First-principles data

Within DFT-PBEsol, the band of the O-H stretch of OH bonded to Hf and Si (one mode per cell) at the reacting site after the step Hf-O-H* + Ti(OMe)4 → Hf-O-Ti(OMe)3* + MeOH (earlier: HfCl4 binds at O-H and loses Cl as HCl, then H2O replaces the grafted group's Cl with OH, releasing HCl (three times)) on hydroxylated α-cristobalite SiO2(101) (single silanols, 4.9 OH/nm²) (1.6 nm² cell) (remark: the product may have lower forms) is found to have a bond length averaged over the stretching bonds of 0.979 Å.